DFT results

crystal & space group & functional & largest spin moment on one atom [μB] \\
\hline
EuGe2 & P6/mmm & DFT-LDA & 6.492 \\